Simulation summary

1. greenockite (cadmium sulfide): BLYP (remark: doubtful: it includes the strain energy of another functional's geometry) ΔE$_{f}$ -0.65 eV per atom [expt.: formation enthalpy = -0.748 eV/atom (α, wurtzite, 298 K)]
2. ScSb3Se2Te4, Sn substituting for Sb (site 2 of 3) in a sheet, 1 in 6: WC (remark: doubtful) work function Φ 4.86 eV
3. Al4P3Sb (space group Amm2): PET-MAD-S 1.6 (machine-learned potential) average volume per atom 22.6 Å³ per atom
4. ordered In0.5Ga0.5AlO3 (space group No. 146), neutral Al antisite on the In site, periodic cell with 40 atoms: DFT (r2SCAN) computed largest eigenvalue gap in the neighborhood of the Fermi level 3.961 eV, computed HOMO-LUMO energy gap ΔE$_{HL}$ 3.961 eV
5. BaFe$_{2}$PAs(100) surface (space group I4mm), slab thickness = 7.7 Å: DFT-PBEsol (remark: doubtful) average nearest-neighbour interatomic distance 2.397 Å, separation of the film's two opposite outermost atomic planes 6.031 Å, shortest interatomic distance d$_{min}$ 2.106 Å
6. GaAl$_{2}$N$_{3}$ (space group Cm): DFT-PBEsol average volume per atom 10.8 Å³ per atom
7. LiNbO3-type magnesium metasilicate(11$\bar{2}$0) surface, slab thickness = 4.9 Å: DFT-PBE average nearest-neighbour interatomic distance 1.786 Å, separation of the film's two opposite outermost atomic planes 4.145 Å, shortest interatomic distance d$_{min}$ 1.657 Å
8. SrCaTi$_{2}$O$_{6}$ (space group Fm$\bar{3}$m): DFT-PBEsol bulk modulus B 188 GPa
9. In$_{2}$Ga$_{2}$As$_{3}$Sb (space group P1), neutral v$_{\mathrm{As}}$ (site 3 of 3), 32-atom cell, μ$_{i}$ = μ$_{i}$(pure element): DFT (r2SCAN) (remark: doubtful: it includes the strain energy of another functional's geometry) formation energy E$_{f}$ 2.73 eV
10. Hf$_{2}$Ti$_{2}$AlN$_{3}$ (space group P6$_{3}$/mmc): DFT-PBE D(E) averaged from about 0.4 eV below to about 0.4 eV above E$_{F}$ 0.292 states/eV per atom
11. TaNbO$_{5}$ (space group Pmm2), Mo$_{\mathrm{Ta}}$ (7-fold site), on 1 of 4 sublattice sites: DFT-PBE substitutional energy 3.92 eV
12. WSSe (space group Cm), sheet, 3 layers: MACE-MPA-0+D3(BJ) (machine-learned potential) energy of cleavage 0.53 J/m²
13. ordered Sc$_{0.5}$Ga$_{0.5}$N (space group Pmn2$_{1}$): DFT-PBEsol bulk modulus B 157 GPa
14. Ga$_{2}$AlP$_{3}$ (space group I$\bar{4}$m2): PET-OMAD-S (machine-learned potential) average volume per atom 20.2 Å³ per atom
15. Hf$_{2}$Ta$_{3}$C$_{5}$(110) surface (space group I4/mmm), slab thickness = 4.5 Å: DFT-PBE computed VBM–CBM gap 0.00 eV
16. Li$_{3}$CoN$_{2}$ (space group C2/c), neutral v$_{\mathrm{Li}}$ (next to 1 Co, 5 Li and 4 N), 24-atom cell, μ$_{i}$ = μ$_{i}$(pure element): SevenNet-l3i5 (machine-learned potential) formation energy E$_{f}$ 0.65 eV
17. ordered InTe0.25Se0.25S0.5 (space group No. 156), neutral In antisite on the S site (site 1 of 2), periodic cell with 32 atoms: r2SCAN+rVV10 (remark: doubtful: the moment doesn't fit the electron count, so bands are partly filled on this k-mesh) total magnetization of the cell 0.556 μB, max. atomic spin moment m$_{s}$ 0.067 μB
18. W4Al4BiSb3 (space group Imm2): DFT-PBE Sb–neighbour distance averaged over the 10 closest atoms 2.879 Å
19. WMo$_{2}$S$_{6}$ (space group Cm): hybrid DFT (HSE06) computed VBM–CBM gap 1.40 eV
20. Mg$_{6}$N$_{2}$PSb (space group P4/mmm), O$_{\mathrm{N}}$, x_O = 25%: DFT (r2SCAN) computed largest eigenvalue gap in the neighborhood of the Fermi level 1.522 eV, computed HOMO-LUMO energy gap ΔE$_{HL}$ 0.000 eV
21. YCuZnP$_{2}$ (space group P3m1), Hf$_{\mathrm{Y}}$, on 1 of 6 sublattice sites: PET-OMat-S (machine-learned potential) substitutional energy 1.41 eV
22. chromium(III) telluride(11$\bar{2}$0) surface (space group R$\bar{3}$), slab thickness = 6.8 Å: DFT-PBEsol average nearest-neighbour interatomic distance 2.624 Å, separation of the film's two opposite outermost atomic planes 5.546 Å, shortest interatomic distance d$_{min}$ 2.583 Å
23. ordered Mo$_{0.5}$W$_{0.5}$O$_{3}$ (space group P4mm): DFT (LDA) (remark: doubtful: it includes the strain energy of another functional's geometry) ΔE$_{mix}$ vs. P4/nmm WO$_{3}$ and P4/nmm MoO$_{3}$ 0.454 meV/atom
24. β-MoSi2 (space group P6222), (0001) surface, 6.6 Å film: DFT-PBEsol work function Φ 4.24 eV [expt.: MoSi2 (I4/mmm): work function = 4.73 eV]